Calculations on MgZn$_2$BeTe$_4$ in Pc with r2SCAN+rVV10 yield a magnetic moment of 0.00 μB/atom.

Experiment gives Co2NbGa (Fm-3m) a saturation moment per atom of 0.347 μB (at 4.2 or 5 K). Calculations on Co$_2$NbGa in Fm-3m with DFT-PBE yield a magnetic moment of 0.50 μB/atom.

With r2SCAN+rVV10, we obtain for RbAlS$_2$ in Fddd a magnetic moment of 0.00 μB/atom.

Calculations on GdAgIn$_6$ in Fm-3m with DFT (r2SCAN) yield a magnetic moment of 0.00 μB/atom.

Calculations on Sr$_2$NH in R-3m with r2SCAN+rVV10 yield a magnetic moment of 0.00 μB/atom.

Calculations on CaCrF$_6$ in R-3 with r2SCAN+U yield a magnetic moment of 0.25 μB/atom.

With r2SCAN+U, we obtain for K$_2$Ag$_2$V$_2$O$_7$ in C2/m a magnetic moment of 0.00 μB/atom.

With DFT (r2SCAN), we obtain for Ti$_3$RuPd$_4$ in P4/mmm a magnetic moment of 0.00 μB/atom.

With DFT (r2SCAN), we obtain for MgRuSi in P-62m a magnetic moment of 0.00 μB/atom.

Calculations on YTa$_2$Os$_3$ in P4/mmm with DFT (r2SCAN) yield a magnetic moment of 0.00 μB/atom.

With r2SCAN+U, we obtain for NiTeO3 in Pnma a magnetic moment of 0.00 μB/atom.

With DFT (r2SCAN), we obtain for Ca$_2$Pd$_2$In in P4/mbm a magnetic moment of 0.00 μB/atom.

With r2SCAN+rVV10, we obtain for CuMg$_2$GaS$_4$ in Pc a magnetic moment of 0.00 μB/atom.

Calculations on LiYF4 in P3 with r2SCAN0 yield a magnetic moment of 0.00 μB/atom.

With hybrid DFT (HSE06), we obtain for KEuMn$_2$O$_6$ in P4/mmm a magnetic moment of 0.00 μB/atom.

With DFT (r2SCAN), we obtain for LiCo3S4 in I-42m a magnetic moment of 0.25 μB/atom.

With DFT (r2SCAN), we obtain for Li$_2$NbCoAs$_2$ in P-4m2 a magnetic moment of 0.00 μB/atom.

Experiment gives Sr2MnReO6 (P21/c) a saturation moment per atom of 0.28 μB (double perovskite, 4.2 K, at 5 T). With r2SCAN+U, we obtain for Sr$_2$MnReO$_6$ double perovskite a magnetic moment of 0.40 μB/atom.

Calculations on CsBiHf2O6 in Pmc21 with DFT (r2SCAN) yield a magnetic moment of 0.00 μB/atom.

Calculations on BaInO2F in P-6m2 with DFT (r2SCAN) yield a magnetic moment of 0.00 μB/atom.

Calculations on Fe$_4$Co$_5$Ge$_3$ in Pmmm with DFT (r2SCAN) yield a magnetic moment of 1.44 μB/atom.

With DFT-PBE, we obtain for MgSn2F6 in Pnnm a magnetic moment of 0.00 μB/atom.

With DFT-PBE, we obtain for Cs$_2$FeBr$_6$ in Fm-3m a magnetic moment of 0.44 μB/atom.

Calculations on Hf$_2$Ru$_2$Rh$_4$B in I4/mmm with DFT (r2SCAN) yield a magnetic moment of 0.00 μB/atom.